DFT results

TiN (space group #225), boron atoms randomly occupying nitrogen lattice sites, 2.9 per 100 lattice sites, or 6% of the N sites / r2SCAN on PBEsol geometries / rough share of the projected density of states at the Fermi level (on Ti) 89 % / rough share of the projected density of states at the Fermi level (on N) 11 % / rough share of the projected density of states at the Fermi level (on B) 1 %
Al (space group #225), tantalum atoms randomly occupying aluminum lattice sites, 12.0 per 100 lattice sites / r2SCAN on PBEsol geometries / rough share of the projected density of states at the Fermi level (on Al) 39 % / rough share of the projected density of states at the Fermi level (on Ta) 61 %
Ta (space group #229), germanium atoms randomly occupying tantalum lattice sites, 12.0 per 100 lattice sites / r2SCAN on PBEsol geometries / rough share of the projected density of states at the Fermi level (on Ta) 98 % / rough share of the projected density of states at the Fermi level (on Ge) 2 %
CoSi<sub>2</sub> (space group #225), indium atoms randomly occupying silicon lattice sites, 12.1 per 100 lattice sites, or 18% of the Si sites / r2SCAN on PBEsol geometries / rough share of the projected density of states at the Fermi level (on Co) 74 % / rough share of the projected density of states at the Fermi level (on Si) 16 % / rough share of the projected density of states at the Fermi level (on In) 11 %
W (space group #229), molybdenum atoms randomly occupying tungsten lattice sites, 6.0 per 100 lattice sites / r2SCAN on PBEsol geometries / rough share of the projected density of states at the Fermi level (on W) 93 % / rough share of the projected density of states at the Fermi level (on Mo) 7 %
Al<sub>3</sub>Sc (space group #221), magnesium atoms randomly occupying aluminum lattice sites, 2.9 per 100 lattice sites, or 4% of the Al sites / r2SCAN on PBEsol geometries / rough share of the projected density of states at the Fermi level (on Sc) 72 % / rough share of the projected density of states at the Fermi level (on Al) 27 % / rough share of the projected density of states at the Fermi level (on Mg) 1 %
ZrN (space group #225), tungsten atoms randomly occupying zirconium lattice sites, 2.9 per 100 lattice sites, or 6% of the Zr sites / r2SCAN on PBEsol geometries / rough share of the projected density of states at the Fermi level (on Zr) 72 % / rough share of the projected density of states at the Fermi level (on N) 17 % / rough share of the projected density of states at the Fermi level (on W) 11 %